formula	symmetry	case	theory	remark	result
clean (10-10) surface of InN	-	reaction GaCl3(g) → GaCl2* + Cl* (dissociative adsorption; GaCl2 goes to the In atom and Cl to the N atom) at two top atoms that face each other across a trough (bare In and bare N), 1.61 nm² cell	transition-state theory on rev-vdW-DF2//r²SCAN+rVV10	r2SCAN+rVV10 missed its lab check on barriers; a carrier lies partly on the slab's underside	log10 k (s⁻¹) for barrier crossing from the adsorbed state, 400 °C -1.0; log10 k (s⁻¹) for barrier crossing from the adsorbed state, 550 °C 1.6; log10 k (s⁻¹) for barrier crossing from the adsorbed state, 700 °C 3.4
MoBr2 adsorbed on Br-precovered Mo(110) with 6.2 Br atoms per nm²	-	1.12 nm² cell	rev-vdW-DF2	-	Bader net charge Q_ads -0.35 e; change in surface work function after adsorption 0.59 eV; highest-frequency harmonic mode of the adsorbate 250 cm^-1
nickel disilicide (NiSi2)	Fm-3m	randomly distributed substitutional F on Si sites, 2.9 per 100 lattice sites, or 4% of the Si sites	GGA-PBEsol	many defects may have changed form on relaxing; not fully relaxed	typical dNN(F–F) 2.95 Å; typical separation of F from its nearest Ni neighbour 2.09 Å; typical separation of F from its nearest Si neighbour 1.73 Å; typical dNN(Ni–Ni) 3.72 Å; typical separation of Ni from its nearest Si neighbour 2.30 Å; typical dNN(Si–Si) 2.64 Å
(111)-oriented bixbyite In2O3 with a bare surface	-	F atom (in F5Mo; bonded to Mo, and to In of the surface; F-Mo 1.93 Å, F-surface In 2.30 Å; one of 2 alike) of reacted MoF6 (split into F5MoO (with O from the slab, on In) and F (on In)), coverage 0.56 per nm²	HSE06 ΔSCF on r²SCAN+rVV10 geometries	not checked against measurements; other products may be lower; less sure, as electrons probably drifted into a level that the hole pulls down	ΔBE(F 1s) vs. F bonded to Mo in MoF6(g) -2.04 eV
antipolar o-ZrO2 (010) film (Pbca, freestanding, 6 cation layers thick)	-	indexed on a 10.1 × 5.3 × 5.1 Å cell, with 2 HF taken up on each face per 51 Å² cell	r²SCAN+rVV10	not checked against measurements; sensitive to the arrangement of H; the k-mesh can miss a band edge	depth of the bulk conduction band minimum below the mean vacuum level of the two faces 3.46 eV
wurtzite aluminum nitride	P6_3mc	C dopant on an Al site (C_Al), net spin 0 μB at charge +1 and 1 μB at charge 0	DD-r²SCAN	one vibration describes it poorly; the carrier changes its orbital on the way; from an extrapolated curve; such barriers missed their lab check, and real ones can be far lower	classical electron capture barrier at charge +1 from the configuration coordinate diagram 0.03 eV
SiHMe3 adsorbed on θ-TaN(0001), with a full layer of NH in the places of the next N	-	coverage 1.12 per nm², intact	rev-vdW-DF2	not checked against measurements; an idealized termination	adsorption energy E_ads (negative = exothermic) -0.39 eV
the reaction CH3NC(CH2)N* → CH2CN* + CH3N* on Al-terminated NiAl(100)	-	-	rev-vdW-DF2	this method missed its lab check	ETS − EIS, with the adsorbed reactant as initial state 1.21 eV
layered hexagonal (held flat) ZnO with Se on 8.33% of the anion sites	-	stress-free, Zn48O44Se4 cell	r²SCAN+rVV10	not checked against measurements	total energy difference with respect to the wurtzite phase 173.7 meV per formula unit
reaction H2* → 2 H* on Ni/Si-terminated NiSi(111) precovered with 1.9 (EtCp) per nm²	-	1.54 nm² cell	optB88-vdW//rev-vdW-DF2	the same calculation in rev-vdW-DF2 missed its lab check on clean surfaces' barriers; any barrier to entering the layer is left out	apparent activation energy relative to the gas-phase reactant 0.22 eV
tungsten (W)	Im-3m	Mn solute atom at the (110) surface, unreconstructed, with the step along [1-11], on the vicinal (5 4 -1) surface with terraces 11.6 Å wide, one Mn per 8.2 Å of step, with Mn in place of a step-edge W atom	RPBE on rescaled PBEsol geometries	-	Mn site moment, m(Mn) 2.6 μ_B
a Si dangling bond (backed by three N) with added S near the interface of SiO2 on Si3N4	-	6.8 Å into the amorphous Si3N4 from interface 1	HSE06 hybrid DFT	one site in one model; a metastable level; the glass itself may hold the carrier; a lower structure may be missing; the passivant also bonds to other atoms; this method missed its lab check	(-1/-2) charge transition level above the VBM of amorphous Si3N4 3.51 eV
Ni_6/β-Si3N4(10-10), NH2 density 4.5 nm⁻², NH density 4.5 nm⁻²	-	lowest form found, unreacted with the surface	r²SCAN+rVV10	this method missed its lab check; an atom lies within the surface; rests on an intact structure that is metastable against reacting with the surface	energy to split into supported clusters of 4 and 2 atoms 2.19 eV
ruthenium aluminide (RuAl)	Pm-3m	Ti_Al–Ti_Al defect pair, CsCl type structure, 108-site supercell	r2SCAN meta-GGA	-	pair separation r(Ti–Ti) for the most stable structure identified 4.24 Å
clean, 2×1-reconstructed (001) face of silicon	-	gain peak (mostly the symmetric Ge-H stretch of GeH2 bonded to two Ge) in the infrared difference spectrum (after less before, reacting groups only, field normal to the surface, 20 cm-1 line width) of the step Ge2H6(g) → Ge2H5* + H* (at neighbouring atoms of two dimers in one row (bare Si and bare Ge)), 2.4 nm² cell	r²SCAN+rVV10	the product may have lower forms	harm. freq. 2123 cm^-1
encounter complex in the gas-phase protolytic reaction of Ta(CH3O)2Br3 with CH3OH yielding Ta(CH3O)3Br2 and HBr	-	singlet	PW6B95-D3(BJ)//ωB97X-D3(BJ)	not checked against measurements	enthalpy relative to the separated reactants at 298 K -77.4 kJ/mol
amorphous gallium zinc oxide with an atomic Ga:Zn ratio of 5:1	-	Ga atom (bonded to 5 O; 2.62 Å from the defect) at an O vacancy (charge +2; the missing O was bonded to 3 Ga; nearest metals Ga at 1.8 Å, Ga at 1.9 Å, Ga at 2.6 Å, Ga at 3.2 Å and Ga at 3.3 Å)	LAK on r²SCAN geometries	such values missed their lab check; a learned potential made the glass; includes a lasting rearrangement of the glass	gallium-71 quadrupolar coupling C_Q -24.8 MHz
Ba,Ta-codoped polar orthorhombic Hf0.5Zr0.5O2 (Pca2₁) with 3.12% Ba and 6.25% Ta on the cation sites	-	stress-free, one quasi-random Zr15Hf14Ta2BaO64 cell	GGA-PBEsol	not checked against measurements	mean optical dielectric constant 5.39
α-cristobalite SiO2(101) with 4.9 single silanols per nm²	-	band of the O-H stretch of OH bonded to Zr (the highest in wavenumber of 3 such; one mode per cell) at the reacting site before the step Zr-O-H* + Hf(NMe2)4 → Zr-O-Hf(NMe2)3* + HNMe2 (earlier: ZrCl4 binds at O-H and loses Cl as HCl, then H2O replaces the grafted group's Cl with OH, releasing HCl (three times)), 1.6 nm² cell	r²SCAN+rVV10	not checked against measurements	surface-normal component of the infrared intensity per cell 120 km/mol
pristine (-111) facet of m-HfO2	-	F atom (in F5W; bonded to W, and to Hf of the surface; F-W 2.13 Å, F-surface Hf 2.17 Å) of the adsorbed product of the step WF6 → WF5* + F*, coverage 0.76 per nm²	PBEsol ΔSCF on r²SCAN+rVV10 geometries	its lab check passed, but had no case like this; the product may have lower forms	F 1s binding energy (referenced to the vacuum level of the adsorbate-free surface, calibrated to one measured line) 690.35 eV
a single Ru adatom on one layer of pseudomorphic Ru on Pt(111)	-	-	RPBE	not checked against measurements; the added element's arrangement is assumed	ΔE_hop, easy direction 0.530 eV; energy barrier for the exchange mechanism with a surface atom 1.056 eV
titanium diboride (TiB2)	P6/mmm	vacancy-mediated Ga diffusion, on Ti's site, paired with a vacancy of Ti	r2SCAN meta-GGA	-	QTAIM charge of Ga in the ground-state configuration 1.14 e; m_Ga, lowest-energy state 0 μ_B; relaxation volume Ω_rel of the lowest-energy state 0.1 Å3; nearest gallium-boron separation in the lowest-energy state 2.20 Å; nearest gallium-titanium separation in the lowest-energy state 2.84 Å
Pt(CH3)3Cp adsorbed on Si-terminated PtSi(011) (axes b < a < c) precovered with 5.7 I per nm²	-	1.58 nm² cell	optB88-vdW//rev-vdW-DF2	the same calculation in rev-vdW-DF2 missed its lab check on clean surfaces	formation energy (against Pt(CH3)3Cp(g)) -0.59 eV
gaseous GeF2(OH)	-	name: difluoro(hydroxo)germanium	G0W0@ωB97X-D3(BJ)//ωB97X-D3(BJ)	not checked against measurements	IE of occupied level 7, numbered from the top with degenerate levels merged 15.4 eV; IE of occupied level 8, numbered from the top with degenerate levels merged 15.7 eV; IE of occupied level 9, numbered from the top with degenerate levels merged 16.2 eV; IE of occupied level 10, numbered from the top with degenerate levels merged 16.8 eV; IE of occupied level 11, numbered from the top with degenerate levels merged 17.5 eV; IE of occupied level 12, numbered from the top with degenerate levels merged 17.8 eV
near-interfacial O vacancy in the Al2O3/InAs(001) heterostructure (In-terminated substrate)	-	0.4 Å into the amorphous Al2O3 from interface 1, the upper cation-terminated (001) face of InAs against Al2O3, total charge 0, reaction: the O vacancy + H2 → 2 H on its cations	HSE06 + transition-state theory with a kT/h prefactor	one path at one site in one model; the H2 is bound to the site; an end point may not be fully relaxed; may include a change elsewhere in the stack; not checked against measurements	log10 kr (s⁻¹, ZPE-corrected, T = 125 °C) 0.5; log10 kr (s⁻¹, ZPE-corrected, T = 400 °C) 5.8
SiBCN glass (H atomic fraction 8%, model stoichiometry Si28B24N54C8H10)	-	reaction B-C + HBr → B-Br + H-C of one molecule with one B-C bond, at one 1.61 Å bond picked for a low transition state and for a low product, with the attacked B bonded to 2 N and 1 C, and the leaving C to 4 B at angles of 109°, 111° and 118° to the bond	r²SCAN+rVV10	this method missed its lab check on reaction energies; the glass is a bond-switching model; this glass's gap and easiest reactions may be those of defects	reaction free energy (25 °C, 1 bar of each gas) -0.78 eV; reaction free energy (400 °C, 1 bar of each gas) -0.17 eV; reaction free energy (900 °C, 1 bar of each gas) 0.63 eV
niobium (Nb)	Im-3m	substitutional Rh on the Nb site at the 1/2⟨111⟩ screw dislocation, Burgers vector 1/2⟨111⟩, line along ⟨111⟩, one defect per 8.5 Å of line	GGA-PBEsol	the same calculation in r2SCAN missed its lab check in other metals; only the best place tried, as it's hardly bound or is repelled	binding energy to the dislocation (positive = attractive) -0.08 eV
Si-for-Ti substitution in amorphous HfO2 and amorphous SiO2 sandwiched between TiN(001) electrodes with 1.7 extra O per nm²	-	in the electrode's outer plane at interface 1 (with the amorphous HfO2), at a site bonded to 5 N + 1 O, 8.6×10¹³ per cm²	LAK	one site in one model; not checked against measurements	formation energy ΔE_form at μe = electrode Fermi energy (reference phases: Si and HCP Ti) 3.76 eV
dissociation of adsorbed HI into H and I on the mixed Al/Ir-terminated (110) surface of IrAl at a precoverage of 4.9 I per nm²	-	1.02 nm² cell	RPBE//rev-vdW-DF2	the clean surface's value is doubtful	ΔETS relative to the clean surface (gas-phase reference for both) 0.47 eV
silver (Ag)	Fm-3m	substitutional Cu (Cu_Ag)	r2SCAN meta-GGA	not checked against measurements	E_sol(Cu) vs. bulk Cu 0.42 eV
bixbyite yttrium oxide	-	Si dopant on an Y site (Si_Y), charge 0, spin 1/2, on the Y site with 6 O at a mean 2.28 Å, about C1 symmetry, nucleus: O with 4 Y at 2.25 to 2.30 Å, 4.2 Å from the atom with the most spin	HSE06 hybrid DFT	this charge is never the stable one	¹⁷O Fermi contact term -8.24 MHz; ¹⁷O anisotropic hfi parameter (A∥ − a)/2 -1.83 MHz; quadrupolar coupling constant χ of oxygen-17 -0.82 MHz; EFG asymmetry parameter η 0.26; Voronoi spin population of the atom 0.035 electrons; PAW-sphere s spin population of the atom 0.001 electrons
protolytic elimination of HF from TaF5 + CH3CH2OH to form Ta(CH3CH2O)F4 in the gas phase	-	-	ωB97M-V//ωB97X-D3(BJ)	-	Eckart tunneling correction factor for the highest transition state at 100 °C 1; Eckart tunneling correction factor for the highest transition state at 200 °C 1; Eckart tunneling correction factor for the highest transition state at 300 °C 1; Eckart tunneling correction factor for the highest transition state at 400 °C 1